Calculated properties

Compound & Symmetry & Method & Formation energy [eV per atom] \\
\hline
Li3LaPBi & P3m1 & r2SCAN & -0.97 \\